Crystal & Space group & Functional & Result & measured \\
\hline
LaInO2 & R-3m & DFT (r2SCAN) & magnetic moment 0.00 μB/atom & - \\
PdHfS4 & P-3m1 & optB86b-vdW & density 5.62 g/cm³; energy above competing phases 60 meV/atom & - \\
LiLu$_2$Al$_3$C$_4$ & No. 6 & r²SCAN+rVV10 & formation energy -0.47 eV/atom & - \\
half-Heusler LiMgBi & - & hybrid DFT (HSE06) & theoretical band gap 1.09 eV & band gap 0.4 eV (antifluorite type) \\